Calculated properties

With r2SCAN meta-GGA, we obtain for the F_i–La_Ca center in calcium fluoride in #225 (charge state 0) (remark: such values missed their lab check, which had only other elements) a F 1s EB(defective) − EB(pristine) in the initial-state picture for an atom 1.2 Å from the defect centre of -1.04 eV, an average change in fluorine 1s binding energy from its perfect-crystal value for 4 atoms 2.1 Å from the defect center (initial-state approximation) of 0.42 eV, an average change in calcium 2p binding energy from its perfect-crystal value for 2 atoms 3.0 Å from the defect center (initial-state approximation) of 0.18 eV, an average change in fluorine 1s binding energy from its perfect-crystal value for 4 atoms 3.3 Å from the defect center (initial-state approximation) of 0.42 eV and an average change in fluorine 1s binding energy from its perfect-crystal value for 4 atoms 3.4 Å from the defect center (initial-state approximation) of -0.09 eV.